First-principles data

crystal, space group, system, method, enthalpy of formation [eV/atom], lab value
WHf3N6, Ia-3, -, r2SCANh, -1.44, -
Bi2Au3Rb3, R-3m, -, r2SCANh, -0.46, -
rutile SnO2, P42/mnm, -, HSE06, -1.69, "formation enthalpy = -580.8 kJ/mol (cassiterite, 298 K)"
Co3TaB2, R-3m, -, r²SCAN, -0.40, -
AgGaSn2Bi4, P3m1, -, r2SCAN+rVV10, 0.04, -
AuCuNiSe, I4/mmm, -, r2SCAN+rVV10, -0.05, -
Sr3Cu2ZnSc3F18, P-1, no spin, r²SCAN, -3.61, -
Sn2CrHf, Pmma, -, r²SCAN, -0.12, -
Co4YSi2, P4_2/mnm, -, r²SCAN, -0.42, -
Mg2Sr2SiN4, P-1, -, r²SCAN, -0.99, -
AlMn2C, P6_3/mmc, -, PBEsol, -0.19, -
W4SrGe, Pmma, -, r²SCAN, -0.15, -
Sn2InV9, Cmcm, -, r²SCAN, -0.07, -
ScMgSbO5, Cc, -, r2SCAN+rVV10, -2.70, -
Zr12Nb3Ni15In10Bi5, C2, -, revTPSS, -0.37, -
Tc2ReAlCu3LaO12, P-1, -, r2SCAN+U, -1.94, -
Zn3Sb2As4, P2_1, -, r2SCAN+rVV10, -0.15, -
MgSi5, P31m, -, r²SCAN, 0.01, -
Mg3ScN3, R-3, -, r²SCAN, -1.07, -
FeYN2, C2/m, -, r²SCAN, -1.05, -
ordered BaTe0.2S0.8, R-3m, -, r2SCANh, -2.39, -
Zn3Co2Sb4, P2_1, -, r2SCAN+rVV10, 0.00, -
MnTi4, R-3c, -, r²SCAN, 0.02, -
Cu2NiGeAs3, Pc, spin-restricted, r2SCAN+rVV10, 0.00, -